Calculated properties

[r²SCAN] Pd₆PtAu₅ in Immm: n(Pd 4d) per atom summed over filled states = 9.4, centroid of the occupied Pd 4d PDOS (E_F = 0) = -2.14 eV, n(Pt 5d) per atom summed over filled states = 9.0, centroid of the occupied Pt 5d PDOS (E_F = 0) = -2.56 eV, n(Au 5d) per atom summed over filled states = 9.7, centroid of the occupied Au 5d PDOS (E_F = 0) = -3.98 eV
[r²SCAN] Ti₄VSiSb₂ in I4/mcm: n(Ti 3d) per atom summed over filled states = 3.1, centroid of the occupied Ti 3d PDOS (E_F = 0) = -1.69 eV, n(V 3d) per atom summed over filled states = 4.1, centroid of the occupied V 3d PDOS (E_F = 0) = -1.71 eV, n(Si 3p) per atom summed over filled states = 3.1, centroid of the occupied Si 3p PDOS (E_F = 0) = -3.73 eV
[r²SCAN] La₂Pd₄ZnSn₃ in P-4m2: n(La 5d) per atom summed over filled states = 2.1, centroid of the occupied La 5d PDOS (E_F = 0) = -2.15 eV, n(La 4f) per atom summed over filled states = 0.1, centroid of the occupied La 4f PDOS (E_F = 0) = -1.72 eV, n(Pd 4d) per atom summed over filled states = 9.3, centroid of the occupied Pd 4d PDOS (E_F = 0) = -3.29 eV
[r2SCAN+rVV10] Y6FeTe2 in P-62m: n(Te 5p) per atom summed over filled states = 4.4, centroid of the occupied Te 5p PDOS (E_F = 0) = -4.45 eV